When monoclinic GeSeH2 (Cm) is calculated with vdW-DF3-opt2, the V/N is 21.2 Å3/atom.
When tetragonal TiGeTe (P4/nmm) is calculated with DFT-PBEsol, the V/N is 18.8 Å3/atom.